First-principles data

Formula & Space group & Case & Method & Remark & Result \\
\hline
FeZr6Sb2 & No. 189 & - & r2SCAN+rVV10 & - & electronic DOS in a window of about ±0.2 eV centered on the Fermi energy 0.957 states/eV per atom \\
Hg3MgSTe3 & No. 25 & - & PBEsol & - & electronic DOS in a window of about ±0.2 eV centered on the Fermi energy 0.023 states/eV per atom; Poisson's ratio ν_H in the Hill approximation 0.353; longitudinal wave velocity of the polycrystalline aggregate 2.997 km s⁻¹; speed of sound (shear waves, polycrystal) 1.430 km s⁻¹; Debye temperature derived from elastic moduli 151.8 K \\
HfTaC2 & R-3m & -3% biaxial strain in the (10-10) plane & rev-vdW-DF2 & - & electronic DOS in a window of about ±0.2 eV centered on the Fermi energy 0.256 states/eV per atom; average v_F 7.675 10⁵ m/s; elastic strain energy 44.48 meV/atom; mean in-plane normal stress in the tension-positive convention -21.57 GPa \\
NiAs-type TiTe & - & pressure: 3 GPa & TASK & - & electronic DOS in a window of about ±0.2 eV centered on the Fermi energy 0.639 states/eV per atom; average v_F 2.193 10⁵ m/s \\
Ni7Pt & No. 187 & +0.5% axial strain in the [11-20] direction & r2SCAN & - & electronic DOS in a window of about ±0.2 eV centered on the Fermi energy 1.499 states/eV per atom; spin polarization ratio near the Fermi energy -79.83 %; highest spin magnetic moment among all atomic sites 0.771 μ_B \\
Hf3Pt2NiAl3 & P-62m & +1.6% uniaxial strain along [0001] & AM05+SOC & - & electronic DOS in a window of about ±0.2 eV centered on the Fermi energy 0.356 states/eV per atom \\
Pd5NiSi3 & No. 119 & - & r2SCAN+rVV10 & - & electronic DOS in a window of about ±0.2 eV centered on the Fermi energy 0.472 states/eV per atom \\
Sc5Sb & No. 65 & pressure: 0.5 GPa & SCAN+rVV10 & - & electronic DOS in a window of about ±0.2 eV centered on the Fermi energy 1.507 states/eV per atom \\
Al4NiRu2 & No. 166 & - & vdW-DF3-opt1 & - & electronic DOS in a window of about ±0.2 eV centered on the Fermi energy 0.459 states/eV per atom \\
Cu6NiNb2Ti & No. 99 & - & PBEsol & - & electronic DOS in a window of about ±0.2 eV centered on the Fermi energy 0.812 states/eV per atom \\
IrFeCaGe2 & No. 119 & biaxially strained by +1.5% in the (100) plane, cell otherwise fixed & HSE06 & - & electronic DOS in a window of about ±0.2 eV centered on the Fermi energy 0.292 states/eV per atom; spin polarization ratio near the Fermi energy 17.89 %; highest spin magnetic moment among all atomic sites 3.233 μ_B \\
Ti4CoAg & P4/mmm & - & WC & - & electronic DOS in a window of about ±0.2 eV centered on the Fermi energy 0.661 states/eV per atom; spin polarization ratio near the Fermi energy -0.34 %; highest spin magnetic moment among all atomic sites 0.467 μ_B; magnetocrystalline anisotropy energy (positive for an easy axis) -0.001 meV/atom; K_u -0.007 MJ/m³; orbital part of the moment on the most strongly magnetic element 0.019 μ_B \\
Co4NiGe2 & No. 166 & - & BEEF-vdW & - & electronic DOS in a window of about ±0.2 eV centered on the Fermi energy 0.942 states/eV per atom; spin polarization ratio near the Fermi energy -34.47 %; highest spin magnetic moment among all atomic sites 0.634 μ_B \\
ZnTi2N MAX phase & - & biaxially strained by +2% in the (0001) plane, cell otherwise fixed & r2SCAN & - & electronic DOS in a window of about ±0.2 eV centered on the Fermi energy 0.446 states/eV per atom; elastic strain energy 11.85 meV/atom; mean in-plane normal stress in the tension-positive convention 7.328 GPa \\
BiZnBaSb & No. 139 & - & r2SCAN-L & - & electronic DOS in a window of about ±0.2 eV centered on the Fermi energy 0.194 states/eV per atom \\
In2Se3 & R-3m & at 2 GPa & LDA & doubtful & electronic DOS in a window of about ±0.2 eV centered on the Fermi energy 0.836 states/eV per atom \\